Simulation summary

Task: estimate the HISS result for a (001) slab of Mg2C3 (Pnnm) (3.7 Å thick film).
Answer: CBM depth below vacuum 1.96 eV

Task: estimate the DFT (PBEsol) result for a 2D sheet of LiSnBr3.
Answer: CBM depth below vacuum 3.71 eV

Q: What does DFT (PBEsol) give for a (110) slab of RbKAuAs (Ama2) (9.7 Å thick film)?
A: The CBM depth below vacuum is 1.49 eV.

Task: estimate the r2SCAN meta-GGA result for the (11-20) surface of InAl2NAs2 (P3m1) (5.8 Å film).
Answer: CBM depth below vacuum 4.36 eV

Task: estimate the HSEsol result for a (010) slab of CdGePAs (Cc) (4.1 Å thick film).
Answer: CBM depth below vacuum 4.25 eV

Task: estimate the HISS+SOC result for a (11-20) slab of Cs2SiH6 (P-3m1) (11.5 Å thick film).
Answer: CBM depth below vacuum 1.54 eV

Task: estimate the HSE06 hybrid DFT result for a (100) slab of ordered In0.2Ga0.8Sb (Imm2) (8.8 Å thick film).
Answer: CBM depth below vacuum 3.76 eV

Q: What does HISS give for a (100) slab of B2NP (Pmn2_1) (10.0 Å thick film)?
A: The CBM depth below vacuum is 3.61 eV.

Q: What does DFT-LDA give for a (100) slab of BaMg2As2 (I4/mmm) (8.6 Å thick film)?
A: The CBM depth below vacuum is 3.75 eV.

Task: estimate the DFT (PBEsol) result for a 2D sheet of WMo4S4Se6 (remark: doubtful).
Answer: CBM depth below vacuum 3.99 eV

Task: estimate the HSE06 hybrid DFT result for the (010) surface of SrCF (C2/m) (8.1 Å film).
Answer: CBM depth below vacuum 0.92 eV

Task: estimate the r2SCAN meta-GGA result for the (001) surface of Cr4SnS8 (F-43m) (10.0 Å film).
Answer: CBM depth below vacuum 5.51 eV